In2TeSe4 (I4/m, no. 87), vacant Se site, at the chemical potential limit most favorable to the defect | r2SCAN+rVV10 with HSE06 band edges (remark: further charges may be stable) | midgap formation energy 1.69 eV
DyMoO4Cl (C2/m, no. 12), Zr incorporated on the Dy sublattice, at the chemical potential limit most favorable to the defect | r2SCAN with HSE06 band edges (remark: further charges may be stable) | midgap formation energy 0.32 eV